Simulation summary

Q: What does r2SCAN meta-GGA give for LaPdP (P6_3/mmc)?
A: The interband ε2 at 0.5 eV is 0.80, the interband ε2 at 0.75 eV is 1.6, the interband ε2 at 1 eV is 1.9, the interband ε2 at 1.25 eV is 4.7, the interband ε2 at 1.5 eV is 15 and the interband ε2 at 2 eV is 19.

Q: What does r2SCAN meta-GGA give for VMo3 (Fm-3m)?
A: The interband ε2 at 0.5 eV is 53, the interband ε2 at 0.75 eV is 28, the interband ε2 at 1 eV is 41, the interband ε2 at 1.25 eV is 39, the interband ε2 at 1.5 eV is 35 and the interband ε2 at 2 eV is 28.

Task: estimate the r2SCAN meta-GGA result for La2Mg3Rh2 (C2/m).
Answer: interband ε2 at 0.5 eV 57, interband ε2 at 0.75 eV 47, interband ε2 at 1 eV 34, interband ε2 at 1.25 eV 27, interband ε2 at 1.5 eV 20 and interband ε2 at 2 eV 20

Task: estimate the r2SCAN+rVV10 result for Sr2Pt4Bi3Sb (P-4m2).
Answer: interband ε2 at 0.5 eV 75, interband ε2 at 0.75 eV 38, interband ε2 at 1 eV 25, interband ε2 at 1.25 eV 22, interband ε2 at 1.5 eV 18 and interband ε2 at 2 eV 15

Task: estimate the r2SCAN meta-GGA result for Ti5Mo3 (Pmm2).
Answer: interband ε2 at 0.5 eV 117, interband ε2 at 0.75 eV 65, interband ε2 at 1 eV 40, interband ε2 at 1.25 eV 30, interband ε2 at 1.5 eV 28 and interband ε2 at 2 eV 25

Q: What does r2SCAN meta-GGA give for Y2AgZn2 (C2/m)?
A: The interband ε2 at 3 eV is 6.7 and the interband ε2 at 5 eV is 5.1.

Task: estimate the r2SCAN meta-GGA result for Ca3PdAl3Ge2 (P-62m).
Answer: interband ε2 at 3 eV 15 and interband ε2 at 5 eV 6.9

Task: estimate the r2SCAN meta-GGA result for Ni2PtAu (P4/nmm).
Answer: interband ε2 at 3 eV 11 and interband ε2 at 5 eV 5.5